* reaction CpZrCl3* + AlI3* → CpZrCl2* + AlClI3* on the Al-terminated ZrAl3(110) surface (D0_23 structure): rev-vdW-DF2 (remark: the saddle has no imaginary mode on a rigid slab; the saddle is mainly another motion than the bond's breaking; further bonds break past the saddle) breaking Zr-Cl bond distance at the TS 2.68 Å, Cl-Al bond length in the transition state (forming bond) 3.25 Å, transition-state net Bader charge of the adsorbate -2.33 e, ZPE(TS) − ZPE(reactant state) 0.00 eV